Calculated properties

Within rVV10, alpha-PbO (P4/nmm, #129) (-1.5% biaxial strain in the (110) plane) is found to have a frequency of the lowest Γ-point optical mode (negative values denote imaginary frequencies) of 81.61 cm-1.
rhombohedral Ir3Au (R-3m, #166) (-1% biaxial strain in the (0001) plane) was studied in SevenNet-0 (machine-learned potential), where its frequency of the lowest Γ-point optical mode (negative values denote imaginary frequencies) equals 33.80 cm-1.